Calculated properties

DFT (r2SCAN) gives W substituting for Si at the coincidence interface of C54 TiSi2(001) with Si-terminated 3C-SiC(111) (substituting on the most open Si site, one solute atom per 0.59 nm², matched at 3:7 surface cells, rotated by 10.7°, SiC strained by 1.6% and 1%, with a the shortest axis and c the longest) (remark: not checked against measurements; an idealized interface, with no sites tried inside the SiC) a segregation energy relative to a substitutional site in bulk TiSi2 (negative = favorable segregation) of -2.73 eV. DFT (r2SCAN) gives B substituting for Si at the metastable form of the coincidence interface of C54 TiSi2(001) with N-terminated TiN(111) (one solute atom per 1.38 nm², matched at 7:19 surface cells, rotated by 4.2°, TiN strained by -3.1% and -3.6%, with a the shortest axis and c the longest) (remark: not checked against measurements; an idealized interface, with no sites tried inside the TiN; the clean interface may be only metastable; the solute relaxes over 1 Å off that site) an impurity segregation energy at the most favourable site with respect to a substitutional lattice site in bulk TiSi2 (negative = exothermic) of -1.69 eV. DFT (r2SCAN) predicts that As substituting for Si at the coincidence interface of C54 TiSi2(001) with N-terminated wurtzite AlN(000-1) (substituting on the most open Si site, one solute atom per 0.79 nm², matched at 4:9 surface cells, rotated by 0.1°, AlN strained by 2.5% and 1.9%, with a the shortest axis and c the longest) (remark: not checked against measurements; an idealized interface, with no sites tried inside the AlN) has a segregation energy relative to a substitutional site in bulk TiSi2 (negative = favorable segregation) of 0.14 eV. DFT (r2SCAN) predicts that W substituting for Si at the coincidence interface of C54 TiSi2(001) with bcc Ta(110) (substituting for Si 1.3 Å from the interface plane, one solute atom per 1.18 nm², matched at 6:15 surface cells, rotated by 10.7°, Ta strained by 1.6% and 0.2%, with a the shortest axis and c the longest) (remark: not checked against measurements; an idealized interface, with no sites tried inside the Ta) has a segregation energy relative to a substitutional site in bulk TiSi2 (negative = favorable segregation) of -1.23 eV.